Computed values

formula; case; method; remark; ΔG_rxn at 25 °C [kJ mol⁻¹]
transformation of H2O plus GeF(OH)2(GeH3) into GeH4 plus GeF(OH)3 under aqueous conditions; purely implicit solvation in pure water, undissociated molecules at 1 M; DLPNO-CCSD(T)/CBS//B3LYP-D4 plus ωB97M-V/SMD solvation; checked against only a few measurements; 1.1